First-principles data

According to SevenNet-l3i5 (machine-learned potential), ZnCd7S7Se [R3m] (remark: without LO-TO splitting) has a highest optical phonon frequency at Γ of 290 cm^-1.

According to MACE-MPA-0 (machine-learned potential), PbFeHf2 [Cmcm] (remark: without LO-TO splitting) has a highest optical phonon frequency at Γ of 154 cm^-1.

At the MACE-MPA-0 (machine-learned potential) level, V4HfCN4 [R3m] (remark: without LO-TO splitting) shows a highest optical phonon frequency at Γ of 547 cm^-1.

According to PET-OMat-S+D3(BJ) (machine-learned potential), In3GaTe2Se2 [R3m] (remark: without LO-TO splitting) has a highest optical phonon frequency at Γ of 239 cm^-1.

According to PET-OMAD-S+D3(BJ) (machine-learned potential), CBr4N2S3 [Pna21] (at 2 GPa) (remark: without LO-TO splitting) has a highest optical phonon frequency at Γ of 1337 cm^-1.

According to DFT (PBEsol), SnTi3O [Pm-3m] (remark: without LO-TO splitting) has a highest optical phonon frequency at Γ of 523 cm^-1.

According to r2SCAN meta-GGA, NaGaAsH [P63mc] (remark: without LO-TO splitting) has a highest optical phonon frequency at Γ of 1700 cm^-1.

According to SevenNet-0 (machine-learned potential), AlZnCuBa [R3m] (remark: without LO-TO splitting) has a highest optical phonon frequency at Γ of 256 cm^-1.

According to DFT (PBEsol), Bi3Ba6N2 [I4/mmm] (remark: without LO-TO splitting) has a highest optical phonon frequency at Γ of 304 cm^-1.

At the MACE-MPA-0 (machine-learned potential) level, Ni2CoSi4 [R-3m] (remark: without LO-TO splitting) shows a highest optical phonon frequency at Γ of 346 cm^-1.

At the PET-OMat-S (machine-learned potential) level, Al2B3N3P2 [I-4m2] (remark: without LO-TO splitting) shows a highest optical phonon frequency at Γ of 948 cm^-1.

According to PET-OMat-S (machine-learned potential), AgCoLa2 [R-3m] (remark: without LO-TO splitting) has a highest optical phonon frequency at Γ of 141 cm^-1.

According to PET-OMat-S (machine-learned potential), CoPdAuAgSn4 [Cm] (remark: without LO-TO splitting) has a highest optical phonon frequency at Γ of 199 cm^-1.

At the GFN1-xTB (tight binding) level, Pb6CdSe7 [I4/mmm] (remark: without LO-TO splitting) shows a highest optical phonon frequency at Γ of 175 cm^-1.

According to PET-OMat-S (machine-learned potential), Mo5S6 [P-31c] (remark: without LO-TO splitting) has a highest optical phonon frequency at Γ of 426 cm^-1.

At the MACE-MPA-0 (machine-learned potential) level, ordered In0.8Ga0.2N [I4/m] (remark: without LO-TO splitting) shows a highest optical phonon frequency at Γ of 490 cm^-1.

According to CHGNet 0.3.0+D3(BJ) (machine-learned potential), C14H4S12 [P-1] (remark: doubtful: it relaxed to a cell whose proportions differ from the given one's by over 8%; without LO-TO splitting) has a highest optical phonon frequency at Γ of 3253 cm^-1.

According to r2SCAN meta-GGA, BiAg2SbO4 [C2] (at the lattice parameters of K2BiSbO4) (remark: without LO-TO splitting) has a highest optical phonon frequency at Γ of 630 cm^-1.

At the MACE-MPA-0 (machine-learned potential) level, Ca2Ag2Bi2Se3S3 [Pm] (remark: without LO-TO splitting) shows a highest optical phonon frequency at Γ of 283 cm^-1.

According to rVV10, C13H10N4S5 [C2] (pressure: 2 GPa) (remark: without LO-TO splitting) has a highest optical phonon frequency at Γ of 3268 cm^-1.

According to PET-OMat-S (machine-learned potential), MnScCsBr6 [P312] (remark: without LO-TO splitting) has a highest optical phonon frequency at Γ of 249 cm^-1.

At the MACE-MPA-0 (machine-learned potential) level, Ir5FeV4 [P4/mmm] (remark: without LO-TO splitting) shows a highest optical phonon frequency at Γ of 273 cm^-1.

At the MACE-MPA-0 (machine-learned potential) level, Co3Ru2Si10 [R-3m] (remark: without LO-TO splitting) shows a highest optical phonon frequency at Γ of 349 cm^-1.

According to PET-OMAD-S+D3(BJ) (machine-learned potential), TlGaSeTe [R3m] (remark: without LO-TO splitting) has a highest optical phonon frequency at Γ of 241 cm^-1.